Computed values

(110)-oriented Al3CoRhIr surface [P4mm], 4.2 Å film
functional: DFT-LDA
WF: 4.92 eV

(110)-oriented Ru4MoHf5 surface [P4/mmm], 9.1 Å film
functional: HSE
WF: 4.42 eV

Hf6AgSb2, (10-10) film, about 13 Å thick (on the ordered crystal's own axes), with Sc for the outermost Hf
functional: GGA-PBEsol
WF: 3.65 eV

(11-20)-oriented MoTa2Ti6 surface [P-3], 15.7 Å film
functional: rev-vdW-DF2
WF: 3.63 eV

Sr2RhGa [R3m], (11-20) surface, 4.3 Å film
functional: HSE
WF: 2.48 eV

W2Mo9 [C2/m], (001) surface, 10.9 Å film
functional: SOGGA
WF: 3.79 eV

TaPt8 [I4/mmm], (001) surface, 3.9 Å film
functional: GGA-PBEsol
WF: 5.64 eV

(101)-oriented W4VSi3 surface [I4/mcm], 10.7 Å film
functional: r²SCAN
WF: 4.51 eV

CoTeS, freestanding sheet
functional: r2SCAN-L
remark: doubtful
WF: 4.42 eV

(110)-oriented CuNiLaCa surface [Amm2], 5.7 Å film
functional: GGA-PBEsol
WF: 2.52 eV

(100)-oriented AgPd2Sr2 surface [P4/mbm], 18.5 Å film
functional: TM
WF: 2.50 eV

WMo2Co2 [I4mm], (110) surface, 4.4 Å film
functional: r²SCAN
remark: doubtful
WF: 4.87 eV

(100)-oriented GaMgSrGe2 surface [I-4m2], 4.3 Å film
functional: rev-vdW-DF2
WF: 3.58 eV

In3Rh2Ir, (010) thin film, about 13 Å thick ({110} on the underlying cubic axes), with Ga for the outermost In
functional: SG4
WF: 4.68 eV

(010)-oriented Fe7Mn surface [Cmmm], 7.9 Å film
functional: GGA-PBEsol
WF: 4.99 eV

MgYHgTl [F-43m], (110) surface, 10.2 Å film
functional: r²SCAN
WF: 3.92 eV

(001)-oriented Sn2ZnBa surface [Cmcm], 7.1 Å film
functional: HSE12s
remark: doubtful
WF: 3.90 eV

WTaO4 [Cm], freestanding sheet, 2 layers
functional: r²SCAN
WF: 7.32 eV

(110)-oriented AuMgSb surface [F-43m], 6.8 Å film
functional: r2SCAN+D3(BJ)
WF: 4.32 eV

USbTe [P4/nmm], (100) surface, 8.5 Å film
functional: r²SCAN
WF: 4.27 eV

NbScGe, (001) thin film, about 7 Å thick (on the ordered crystal's own axes), with Sb for the outermost Sc
functional: DFT-LDA
WF: 4.02 eV

(110)-oriented FeZr3N surface [Cmcm], 6.2 Å film
functional: HSE
WF: 2.88 eV

(110)-oriented Nb2Ti2ZrN5 surface [I4mm], 6.5 Å film
functional: HSEsol
WF: 2.77 eV

Sn3Ni2RhSc3, (10-10) thin film, about 13 Å thick (on the ordered crystal's own axes)
functional: GGA-PBEsol
WF: 3.84 eV

(001)-oriented Mo8WNb2 surface [C2/m], 13.6 Å film
functional: r2SCAN+rVV10
WF: 3.77 eV

(10-10)-oriented GaZnNi2Sc4 surface [R-3m], 5.3 Å film
functional: GGA-PBEsol
WF: 3.51 eV

SrAuAs [P-6m2], (11-20) surface, 11.0 Å film
functional: HSE
remark: doubtful: this k-mesh is coarse for a metal
WF: 3.68 eV

(11-20)-oriented NbZr3C2N2 surface [P-6m2], 4.8 Å film
functional: GGA-PBEsol
WF: 3.55 eV

BaRh2In [R-3m], (11-20) surface, 11.5 Å film
functional: r2SCAN+SOC
WF: 3.27 eV

Zn2SrAs2, (100) thin film, about 8 Å thick (on the ordered crystal's own axes), with Bi for the outermost As
functional: HSE
remark: doubtful: this k-mesh is coarse for a metal
WF: 3.68 eV

Hf2Pt3Pd [P4mm], (110) surface, 7.2 Å film
functional: GGA-PBEsol
WF: 4.55 eV

BiRuPb2O6, (001) thin film, about 8 Å thick (on the ordered crystal's own axes), with Ba for the outermost Pb
functional: DFT-LDA
WF: 2.67 eV